First-principles data

We ran LAK on r²SCAN geometries on an O atom (bonded to 2 Ga and 1 Zn; 3.73 Å from the defect) at interstitial H (charge -1; as a hydroxyl; nearest metals Ga at 2.4 Å, In at 2.4 Å, Zn at 2.4 Å, In at 2.7 Å and Ga at 3.4 Å) in amorphous InGaZnO₄ generated with a cooling rate of 3 K/ps (remark: such values missed their lab check; a learned potential made the glass; metals trap two of the electrons, and in HSE06 such forms are almost never as stable as charge +1; includes a lasting rearrangement of the glass) and found that its ¹⁷O quadrupolar coupling constant C_Q is -3.37 MHz.